DFT results

Crystal & Space group & Functional & Remark & Formation enthalpy [eV atom⁻¹] \\
\hline
Nb3W2Mo3 & Immm & r2SCAN meta-GGA & - & -0.1 \\
La2Ag3Au & Pmm2 & HSE06 hybrid DFT & - & -0.4 \\
orthorhombic TiNbCo$_{5}$Ni & #25 & r2SCAN meta-GGA & doubtful & -0.2 \\
hexagonal Hf$_{5}$Sb$_{4}$ & #193 & MACE-MPA-0 (machine-learned potential) & - & -0.4 \\
Ca3MgO & Pm-3m & DFT-LDA & - & -1.3 \\
tetragonal CuAl$_{3}$P$_{2}$Te$_{2}$ & #115 & MACE-MPA-0 (machine-learned potential) & - & -0.5 \\
trigonal MgZn$_{5}$S$_{3}$Te$_{3}$ & #156 & DFT (PBEsol) & - & -0.6 \\
rhombohedral Hf$_{4}$Cr$_{3}$C$_{2}$N$_{5}$ & #160 & SevenNet-0 (machine-learned potential) & - & -1.0 \\